Calculated properties

* KNaTaNbO6 (Pmm2): vdW-DF2 (remark: doubtful: it includes the strain energy of another functional's geometry) mixing energy relative to K2TaNbO6 and Na2TaNbO6 in the P4mm structure 3.287 meV/atom
* In (Fm-3m), (001) surface, 7.2 Å film: DFT-PBEsol electron work function 4.15 eV; vs experimental value: In (tetragonal, In type, I4/mmm): work function = 4.08 eV